formula, system, method, remark, result
F-modified Al(100) (9.4 F nm⁻² added to the bare surface), "recoil ejection of AlF from the surface, 10.63 eV recoil of AlF as a whole along the outward surface normal, 4 Al-F bonds to the surface, Al 2.09 Å below the highest atom, 1.27 nm² cell, 0 K, single trajectory, departing fragment = kicked atoms plus any ligands still attached, minus any atoms that broke away", r2SCAN molecular dynamics, "may be off, as the trajectory didn't conserve energy well", fragment rise at 8.11 fs 0.53 Å; fragment rise at 16.87 fs 1.02 Å; fragment rise at 27.41 fs 1.50 Å; fragment rise at 40.27 fs 2.01 Å; fragment rise at 56.7 fs 2.57 Å; fragment rise at 73.41 fs 3.03 Å
pristine Cu(110) slab, "gain peak (mostly the antisymmetric C-H stretch of CH3 bonded to N) in the infrared difference spectrum (after less before, reacting groups only, field normal to the surface, 20 cm-1 line width) of the step SiMe3(NMe2) → SiMe3* + NMe2*, 1.1 nm² per periodic cell", r2SCAN+rVV10, not checked against measurements; the product may have lower forms, "integrated absorption intensity A gained per cell, as for one IR line of equal height 35 km/mol"
amorphous In-Ga-Zn-O (In:Ga:Zn = 5:1:3), "O atom (bonded to 1 In and 2 Ga; 2.82 Å from the defect) at interstitial H (charge -1; as H on metal; nearest metals Zn at 1.7 Å, In at 1.9 Å, Zn at 2.5 Å, Ga at 2.9 Å and In at 3.2 Å)", r²SCAN, "not checked against measurements; a learned potential made the glass; usually not the lowest form at this charge; without the cell's charged background, about 0.2 eV higher per unit of positive charge; with the core hole its sign may differ", initial-state ΔBE(O 1s) vs. the O mean in the defect-free film 0.56 eV; initial-state ΔBE(O 1s) vs. the same atom without the defect -0.04 eV
β-gallium(III) oxide, "complex of interstitial H and a C atom occupying an O lattice site, 3-coordinate O site, mean O–Ga bond length 1.91 Å, spin-only moments 0 μB (charge +1) and 1 μB (charge 0), charge +1 in a higher-lying local minimum", HISS, one charge is never the lowest (negative U); this method missed its lab check, E(+/0) - E_VBM 3.35 eV; E_CBM - E(+/0) 2.04 eV
exchange reaction SiH2F2(g) + BH3(g) → SiH3F(g) + BH2F(g), -, transition-state theory with Eckart tunneling on PBE0-D3(BJ)//ωB97X-D3(BJ), not checked against measurements, log₁₀ of the rate coefficient in cm³ molecule⁻¹ s⁻¹ at 100 °C in the high-pressure limit -18.5; log₁₀ of the rate coefficient in cm³ molecule⁻¹ s⁻¹ at 200 °C in the high-pressure limit -17.4; log₁₀ of the rate coefficient in cm³ molecule⁻¹ s⁻¹ at 300 °C in the high-pressure limit -16.6; log₁₀ of the rate coefficient in cm³ molecule⁻¹ s⁻¹ at 400 °C in the high-pressure limit -16.0
zircon-type hafnium orthosilicate, "complex of a F atom occupying an O lattice site and an Al atom occupying a Si lattice site, charge -1, spin 1/2, about Cs symmetry, nucleus: Hf with 7 O at 2.14 to 2.32 Å and 1 F at 2.23 Å, with the most spin", DD-PBE0 on HSE06 geometries, "hardly checked against measurements for such a metal; this charge is never the stable one; the orbital term is left out, and may be large; the isotropic part lacks core polarization", ¹⁷⁷Hf isotropic hyperfine parameter a_iso -148 MHz; dipolar ¹⁷⁷Hf hyperfine coupling constant T (A∥ = a_iso + 2T) -20.4 MHz
amorphous In-Ga oxide (In:Ga = 2:1), "O atom (bonded to 2 In and 1 Ga; to 3 In and 1 Ga without the defect; 3.81 Å from the defect) at interstitial H (charge +1; as a hydroxyl; nearest metals Ga at 2.3 Å, In at 2.4 Å, Ga at 2.6 Å, In at 3.0 Å and In at 3.4 Å)", r²SCAN, such values missed their lab check; a learned potential made the glass, ¹⁷O NMR quadrupolar coupling parameter C_Q 3.63 MHz; asymmetry ηQ of the quadrupole coupling tensor 0.43
pristine cobalt (0001) substrate, "surface Co atom (bonded to 9 Co, and to O and C of the adsorbate; 0.1 Å above the adsorbate-free surface's top heavy atom) beside the adsorbed product of the step W(CO)5* → W(CO)4* + CO* (earlier: W(CO)6 dissociates at its bond to CO), coverage = 1.19/nm2", r2SCAN+rVV10, the product may have lower forms, smallest bonded Co–Co distance 2.44 Å; longest Co–Co bond 2.50 Å; surface–adsorbate Co–O bond length 2.13 Å; surface–adsorbate Co–C bond length 2.41 Å